formula	symmetry	theory	remark	net moment [μB per atom]
Fe2GaMn	No. 225	DFT-PBE	-	0.00
Li8GdAg	P4mm	DFT-r2SCAN	-	0.00
TiV2O6	P42/mnm	DFT-r2SCAN	-	0.22
LiLuMgAu	F-43m	DFT-r2SCAN	-	0.00
alpha-sodium metavanadate	No. 15	DFT-PBE	-	0.00
Mn4NaO8	No. 1	r²SCAN+U	the magnetic order is undecided	0.00
Cr4GdO12	No. 146	r²SCAN+U	-	0.00
sodium cyanide (NaCN)	No. 44	DFT-HSE06	-	0.00
Sr2SiS4	P21	r²SCAN+rVV10	-	0.00
Ba2InLiS4	No. 82	r²SCAN+rVV10	-	0.00
CoTe2Ti	No. 64	r²SCAN+rVV10	the magnetic order is undecided	0.00
AgO5Rb3Sn	No. 2	r²SCAN+rVV10	-	0.00
CoHV	No. 51	DFT-r2SCAN	-	0.00
FeSiU	No. 62	DFT-r2SCAN	-	0.00
Cl5CrRb3	No. 15	r²SCAN+U+rVV10	the magnetic order is undecided	0.44
vacancy-ordered double perovskite rubidium hexachlorotitanate	-	r²SCAN+rVV10	-	0.00